DFT results

rev-vdW-DF2 with HSE06 band edges run on rhombohedral Sb2Te3 in R-3m, Sr on Sb's site, with the pure elements as reservoirs (remark: an unsure finite-size correction; not checked against measurements) finished: defect formation energy with E_F halfway between the VBM and CBM = -2.88 eV, q minimizing the formation energy E_f(q) at E_F = E_g/2 above the VBM = -1 e